r²SCAN-D4/SMD//B3LYP-D4 predicts that the aqueous cleavage of the Si-O bond of Si(OH)2-O in the ring Si(OH)2O(SiH2O) (a cluster model of strained SiO2) by acid hydrolysis with H3O⁺ (3 added explicit waters, c(etchant) = 1 mol/L, along the associative path) (remark: this method missed its lab check; the change with temperature is unreliable; probably too high, as the hydronium must stay beside the bond) has a log10 of the Eyring rate per bond in s⁻¹ (80 °C, 1 mol/L of etchant) of 4.5 and a log10 of the Eyring rate per bond in s⁻¹ (160 °C, 1 mol/L of etchant) of 4.3.

rev-vdW-DF2 predicts that NF₃ on the bare NiAl(110) surface (coverage 1.08 per nm², reacted: split into N (on Al and Ni) and 3 × F (on Al), 3 F-N bonds opened) (remark: the same calculation in r2SCAN+rVV10 missed its lab check; other products may be lower) has a reactive adsorption energy from the gas (negative if exothermic) of -10.27 eV.

rev-vdW-DF2//r²SCAN+rVV10 gives the reaction C6H13S* + H2 → HexSH + H* at a full inhibitor layer of hexanethiol (bound by HexSH + OH* → C6H13S* + H2O; 4.5 per nm²) on amorphous Al2O3 with 7.2 OH per nm² (1.11 nm² cell) (remark: r2SCAN+rVV10 missed its lab check on layers' densities and losses; one patch of a glass that a learned potential made; the slab has a lower form) a transition-state energy (relative to the separated reactants) of 1.73 eV and a reaction energy (from the separated reactants to the separated products) of 1.29 eV.

DFT (r2SCAN) gives interstitial O at the asymmetric 31° grain boundary (-5 -3 4)/(-3 2 1) in θ-CuAl2 (site ranked 3 of 88 from the most stable by a learned potential, 0.91 solute atoms per nm²) (remark: not checked against measurements) a segregation energy from its most stable site in bulk CuAl2 (negative if bound) of 0.07 eV.